1. tetragonal Lu₂Cu₂O₂SeS in P4mm: r2SCAN meta-GGA mn* parallel to the (001) plane 0.26 m₀, conduction-band effective mass along c 0.45 m₀
2. monoclinic HfTi₂Ni₂Pd₂As₄ in Pm: r2SCAN meta-GGA ΔEf -0.75 eV atom⁻¹
3. monoclinic ZnCoSi₂O₆ in C2/c: r2SCAN+U shifted to the HSE06 gap refractive index extrapolated to infinite wavelength 1.73, high-frequency dielectric constant 2.99, index of refraction n for 589 nm light 1.75, static electronic birefringence 0.045, birefringence Δn at 589 nm 0.048, reciprocal dispersive power 55
4. rhombohedral Bi₆TaO₁₂ in R-3: r2SCAN meta-GGA O 2p orbital occupancy per atom 5.0, centroid of the occupied O 2p PDOS (EF = 0) -2.44 eV